Computed values

formula & space group & system & theory & remark & result & measured \\
\hline
C14H8Se2 & Pbca & under 1 GPa & rVV10 & - & hole mass (harmonic mean over directions) 1.272 m_e & - \\
SnSi3O8 & C2 & +4.5% biaxial strain in the (001) plane, other dimensions held & PBEsol & doubtful: the cells may differ in a second way, such as a distortion that only some of them made, so their differences needn't come from the stated change & hole mass (harmonic mean over directions) 3.631 m_e; energy relative to the unstrained cell 2.344 meV/atom & - \\
GaBN2 & R3m & - & AM05 & - & hole mass (harmonic mean over directions) 0.580 m_e & - \\
BaAl4O7 & C2/c & +1.2% uniaxial strain along [001] & r²SCAN & doubtful & hole mass (harmonic mean over directions) 1.893 m_e & - \\
K2NiF4-type calcium orthogermanate & - & under biaxial strain of -1.5% in the (001) plane & r²SCAN & - & hole mass (harmonic mean over directions) 1.282 m_e; energy relative to the unstrained cell 5.133 meV/atom; mean in-plane stress, positive in tension -4.409 GPa & - \\
LiHgPS4 & I-4 & - & PBEsol & - & hole mass (harmonic mean over directions) 0.929 m_e & - \\
CsCdGaP2 & C2/m & - & r²SCAN & doubtful & hole mass (harmonic mean over directions) 0.837 m_e & - \\
C16H30Si2 & P-1 & under 0.5 GPa & PBEsol & - & hole mass (harmonic mean over directions) 2.896 m_e & - \\
RaCd2P2 & P-3m1 & - & r²SCAN & - & hole mass (harmonic mean over directions) 0.190 m_e & - \\
SrHgS2O8 & R-3 & - & r²SCAN & doubtful & hole mass (harmonic mean over directions) 2.534 m_e & - \\
KAgHgS2 & P1 & - & MGGAC & doubtful & hole mass (harmonic mean over directions) 0.558 m_e & - \\
CsPCl6 & F-43m & - & LDA & doubtful & hole mass (harmonic mean over directions) 1.444 m_e & - \\
C4Si & R3m & +2.4% [0001] uniaxial strain & GFN1-xTB (tight binding) & - & hole mass (harmonic mean over directions) 0.930 m_e & - \\
Au2HgSiSeTe3 & P1 & at the lattice parameters of Ag2HgSiSeTe3 & PBEsol & doubtful: the gap is so narrow that the bands may be inverted & hole mass (harmonic mean over directions) 0.429 m_e & - \\
C6Br3I3 & C2/c & - & rev-vdW-DF2 & - & hole mass (harmonic mean over directions) 1.074 m_e & - \\
Cu3AgHf2S4Se2 & P1 & - & PBEsol & - & hole mass (harmonic mean over directions) 0.693 m_e & - \\
Cs4RbAuO2S & P4/mmm & - & PBEsol & doubtful & hole mass (harmonic mean over directions) 1.603 m_e & - \\
NiCo2TiO6 & R3 & - & HSE06 & - & hole mass (harmonic mean over directions) 3.746 m_e; largest spin moment on one atom 1.714 μB & - \\
ramsdellite-type titania & - & -1.5% [010] uniaxial strain & r²SCAN & - & hole mass (harmonic mean over directions) 1.952 m_e; energy relative to the unstrained cell 2.933 meV/atom; uniaxial stress, positive in tension -5.586 GPa & unstrained TiO2 (anatase, I41/amd): hole mass = 0.8 m_e \\
C12H4Cl4S4 & P21/c & at 1 GPa & r²SCAN+D3(BJ) & doubtful & hole mass (harmonic mean over directions) 4.768 m_e & - \\
CsKCa2As2 & P4mm & - & MVS & - & hole mass (harmonic mean over directions) 0.990 m_e; median energy of the optical transitions 4.673 eV & - \\
Kr & Fm-3m & +2% biaxial strain in the (111) plane & PBEsol+D3(BJ)+SOC & doubtful & hole mass (harmonic mean over directions) 2.763 m_e & - \\
lithium selenogallate (LiGaSe2) & Ibam & - & rev-vdW-DF2 & - & hole mass (harmonic mean over directions) 0.568 m_e & - \\
Cu2InAlO4 & P2/m & under 3 GPa & LDA & - & hole mass (harmonic mean over directions) 1.063 m_e & - \\
Mg3SSe2 & Immm & - & r²SCAN & doubtful & hole mass (harmonic mean over directions) 0.653 m_e & - \\
tetragonal calcium titanium oxide & I4/mcm & - & vdW-DF-C09 & doubtful & hole mass (harmonic mean over directions) 1.911 m_e & - \\
half-Heusler TiPtGe & F-43m & uniaxial strain ∥ [110]: +1.5%, transverse dimensions constant & LDA & - & hole mass (harmonic mean over directions) 0.694 m_e; energy relative to the unstrained cell 3.176 meV/atom; uniaxial stress, positive in tension 4.070 GPa & - \\
Cs2PdTe2 & Immm & - & PBEsol & - & hole mass (harmonic mean over directions) 0.625 m_e & - \\
barium indate (Ba2In2O5) & P21/c & - & r²SCAN & - & hole mass (harmonic mean over directions) 2.504 m_e; median energy of the optical transitions 8.161 eV & - \\
InAl5P6 & C222 & under biaxial strain of -0.75% in the (001) plane & LDA & - & hole mass (harmonic mean over directions) 0.332 m_e & - \\
BaCaTi2O6 & Amm2 & - & PBEsol & - & hole mass (harmonic mean over directions) 1.285 m_e & - \\
NiTeMoO6 & P21212 & - & rVV10 & not the ground state; doubtful & hole mass (harmonic mean over directions) 2.668 m_e & - \\